Calculated properties

## a-InGaZnO₄ (cooling rate 3 K/ps), O atom (bonded to 2 In and 1 Zn; 3.02 Å from the defect) at interstitial H (charge +1; as a hydroxyl; nearest metals Ga at 2.5 Å, Ga at 2.6 Å, In at 2.6 Å, In at 2.7 Å and In at 2.7 Å)
HSE06 on r2SCAN geometries results
remark: such values missed their lab check; a learned potential made the glass
¹⁷O QCC (C_Q): 4.63 MHz